DFT results

We ran PBEsol on body-centered cubic molybdenum (remark: not checked against measurements) and found that its spin-summed Fermi surface area is 52.1 Å⁻², its average Fermi velocity is 9.34 ×10⁵ m/s and its N(EF) is 0.583 states/(eV atom).